First-principles data

With hybrid DFT (HSE06), we obtain for Ca2AuCu4As3 (P-4m2) (+1.2% biaxial strain in the (001) plane) a computed band gap of 0.00 eV.